| compound | symmetry | method | result |
|---|---|---|---|
| niobium tungsten molybdenum sulfide (NbWMo2S8) | Pmm2 | PBE+D3(BJ) | Nb–neighbour distance averaged over the 6 closest atoms 2.437 Å |
| monoclinic AlNbO4 | - | DFT-PBEsol | Nb–neighbour distance averaged over the 6 closest atoms 2.012 Å |
| scandium tantalum niobium oxide (Sc2TaNbO8) | C222 | DFT-r2SCAN | Nb–neighbour distance averaged over the 6 closest atoms 1.986 Å |
| tungsten niobium vanadium oxide (WNbV2O8) | Pmmm | DFT-PBE | Nb–neighbour distance averaged over the 6 closest atoms 1.995 Å |
| Ta2Nb2AsP3 | Cm | DFT-r2SCAN | Nb–neighbour distance averaged over the 6 closest atoms 2.558 Å; Ta–neighbour distance averaged over the 6 closest atoms 2.559 Å |
| niobium tungsten vanadium oxide (Nb2WVO8) | P2/m | DFT (LDA) | Nb–neighbour distance averaged over the 6 closest atoms 2.026 Å |
| dysprosium niobium oxide (DyNbO4) | P2/c | DFT-PBEsol | Nb–neighbour distance averaged over the 6 closest atoms 2.022 Å |
| zeta-Nb2O5 | - | DFT-PBEsol | Nb–neighbour distance averaged over the 6 closest atoms 2.005 Å |